low-density a-InGaZnO₄ model with ρ = 5.24 g·cm⁻³, O atom (bonded to 2 In, 1 Ga and 1 Zn; 2.69 Å from the defect) at an O vacancy (charge 0; the missing O was bonded to 2 In and 2 Zn; nearest metals In at 2.1 Å, In at 2.1 Å, Zn at 2.5 Å, Zn at 2.6 Å and Ga at 3.7 Å) by DFT-r2SCAN (remark: not checked against measurements; a learned potential made the glass; includes a lasting rearrangement of the glass; with the core hole its sign may differ) -> initial-state O 1s binding-energy shift (relative to its element's mean in the defect-free film) 1.03 eV, initial-state O 1s binding-energy shift (relative to the same atom without the defect) -0.12 eV
amorphous multicomponent oxide with In, Ga and Zn cations in a mole ratio of 1:3:2, O atom (bonded to 3 Ga; 3.09 Å from the defect) at an O vacancy (charge +2; the missing O was bonded to 1 In, 1 Ga and 1 Zn; nearest metals In at 2.2 Å, Ga at 2.5 Å, Zn at 2.7 Å, Zn at 3.0 Å and Ga at 3.8 Å) by DFT-r2SCAN (remark: not checked against measurements; a learned potential made the glass; includes a lasting rearrangement of the glass; without the cell's charged background, about 0.2 eV higher per unit of positive charge; with the core hole its sign may differ) -> initial-state O 1s binding-energy shift (relative to its element's mean in the defect-free film) 0.67 eV, initial-state O 1s binding-energy shift (relative to the same atom without the defect) 0.17 eV
amorphous multicomponent oxide with In, Ga and Zn cations in a mole ratio of 3:1:2, O atom (bonded to 2 In and 2 Zn; 3.14 Å from the defect) at interstitial H (charge -1; as a hydroxyl; nearest metals Ga at 2.4 Å, In at 2.6 Å, Zn at 2.7 Å, In at 2.7 Å and In at 2.9 Å) by DFT-r2SCAN (remark: not checked against measurements; a learned potential made the glass; metals trap two of the electrons, and in HSE06 such forms are almost never as stable as charge +1; includes a lasting rearrangement of the glass; without the cell's charged background, about 0.2 eV higher per unit of positive charge; with the core hole its sign may differ) -> initial-state O 1s binding-energy shift (relative to its element's mean in the defect-free film) -0.15 eV, initial-state O 1s binding-energy shift (relative to the same atom without the defect) -0.28 eV